ordered Hf0.5Zr0.5SiO4 [C2/m, No. 12] by DFT (r2SCAN) -> avg. NN distance at the Si site (7 neighbors) 2.272 angstrom